Task: estimate the r²SCAN result for ordered Hf$_{0.5}$Zr$_{1.5}$C in R-3m, rhombohedral (plane: (0 0 1), along: 1 0 0).
Answer: peak shear stress of the perfect crystal on (001) along the a axis 2.46 GPa and shear strain corresponding to the ideal shear strength 10 %